Computed values

compound  space group  functional  remark  result
Fe3PtNi4  R-3m  HISS  doubtful: the cells may be in different spin or electronic states, so their differences needn't come from the stated change  electronic density of states near the Fermi level (within about 0.4 eV) 0.281 states/eV per atom; spin polarization near the Fermi level -45.03 %; max. atomic spin moment m$_{s}$ 3.352 μ_B
tetragonal CuAgGa$_{2}$Se$_{4}$  I$\bar{4}$  HSE  -  elastic Debye temperature θ$_{D}$ 245.6 K